Simulation summary

DFT-r2SCAN run on monoclinic ordered K₀.₅Na₀.₅SbO₂ (space group C2) (remark: doubtful: the cell and its end members may not have kept one structure) finished: energy of mixing from KSbO2 and NaSbO2 in the C2/c structure = 13.76 meV/atom